DFT results

With PBEsol, we obtain for LaP3O9 (space group C2221) a calculated max. energy gap near EF of 5.010 eV and a calculated HOMO-LUMO gap of 5.010 eV.
With r2SCAN+rVV10, we obtain for β-trisilicon tetranitride a calculated max. energy gap near EF of 4.954 eV and a calculated HOMO-LUMO gap of 4.954 eV. Experiment gives Si3N4 (amorphous) a band gap of 5.0 eV (approximate value).
Calculations on the neutral oxygen vacancy (next to 4 Cd) in trigonal MgCd2ZnO4 (space group P3m1, no. 156) (32-atom simulation cell) with PBEsol yield a calculated max. energy gap near EF of 1.226 eV and a calculated HOMO-LUMO gap of 1.226 eV.
With PBE, we obtain for neutral oxygen at an interstitial site in rhombohedral Sn3GeTe4 (space group R3m, no. 160) (32-atom simulation cell) a calculated max. energy gap near EF of 0.313 eV and a calculated HOMO-LUMO gap of 0.000 eV.